First-principles data

Calculations on Ag6NbVO8 (silver niobium vanadium oxide) (space group C2) with DFT-PBEsol (remark: doubtful) yield an electron effective mass m* of 1.58 m₀. Calculations on S_{Br} in BBrN2Sr2 (space group R-3m) (1 in 4) with DFT-PBEsol yield a cell length a of 4.078 angstrom, a cell parameter along the c axis of 26.16 angstrom, a ⟨dNN⟩ (dopant site, 6-fold coordination) of 3.077 angstrom and a change in average atomic volume of -1.413 %.